Formula; Space group; Functional; Δn; Index of refraction
double perovskite Ba2YTaO6; #225; r²SCAN, of the electrons alone, at long wavelengths; 0.000; 2.070